* hexagonal Ni₃In, -1.6% uniaxial strain along [1-100]: LDA net magnetization 0.12 μ_B/atom
* SrCo₃Ga₂ (P6/mmm, No. 191), on the lattice of SrIr3Ga2: AM05 net magnetization 0.42 μ_B/atom
* MnAu₇ (I4/mmm, No. 139): PBEsol net magnetization 0.00 μ_B/atom
* L10 MnPd, -0.75% uniaxial strain along [110]: TM net magnetization 0.00 μ_B/atom
* MoVTe₄ (P6̄m2, No. 187), -4.5% uniaxial strain along [1-100]: r2SCAN net magnetization 0.17 μ_B/atom
* NaNdSe₂ (R3̄m, No. 166): HSE06 net magnetization 0.75 μ_B/atom
* PdNi₈ (I4/mmm, No. 139): HSE06 (remark: doubtful: the cell isn't fully relaxed) net magnetization 0.84 μ_B/atom
* GdFClI (R3m, No. 160): r2SCAN+D3(BJ) net magnetization 1.75 μ_B/atom
* NiGaF₆ (R3̄, No. 148): PBEsol+SOC net magnetization 0.13 μ_B/atom
* CaPr₂S₃ (P3̄m1, No. 164), on the lattice of CaLu2S3: r2SCAN net magnetization 0.82 μ_B/atom
* BaCo2Sn2 (I4/mmm), on the lattice of BaIr2Sn2: r2SCAN net magnetization 0.61 μ_B/atom
* TiRuNiAl (F-43m), on the lattice of TiFeNiAl: OFR2 net magnetization 0.00 μ_B/atom
* Ba2MnZn2Sb2O2 (I4/mmm): HSE06 net magnetization 0.55 μ_B/atom
* NbCoGa2 (P4/mmm), -1% uniaxial strain along [100]: HSE12s net magnetization 0.45 μ_B/atom
* ErMnCo₄ (F4̄3m, No. 216): OFR2 net magnetization 2.08 μ_B/atom
* CoV (Pm3̄m, No. 221): HSEsol net magnetization 1.00 μ_B/atom
* VRuIrGa (F4̄3m, No. 216): rSCAN net magnetization 0.25 μ_B/atom
* Sr₂CoO₃ (Immm, No. 71): r2SCAN net magnetization 0.25 μ_B/atom
* MnFe₃Co₂Ni₂ (C222, No. 21): PBEsol (remark: doubtful) net magnetization 0.88 μ_B/atom
* VGeO₄ (I4̄, No. 82), -3% uniaxial strain along [001]: LDA net magnetization 0.17 μ_B/atom
* NiO (R-3m), -3% uniaxial strain along [1-100]: LDA net magnetization 0.00 μ_B/atom
* Cr₅Pb (Cmmm, No. 65): LDA (remark: doubtful) net magnetization 0.33 μ_B/atom
* VAuGa (P6̄2m, No. 189): LAK (remark: not the ground state) net magnetization 0.80 μ_B/atom
* AlCo3Ge2 (P6/mmm): PBEsol+SOC net magnetization 0.03 μ_B/atom